DFT results

Task: estimate the r²SCAN, harmonic result for delafossite CuCoO2 (R-3m) (element: Cu).
Answer: r2SCAN rms vibrational amplitude of Cu per Cartesian direction at 298 K 0.086 Å

Q: What does r²SCAN, harmonic give for delafossite CuGaO2 (R-3m) (element: Cu)?
A: The r2SCAN rms vibrational amplitude of Cu per Cartesian direction at 298 K is 0.098 Å.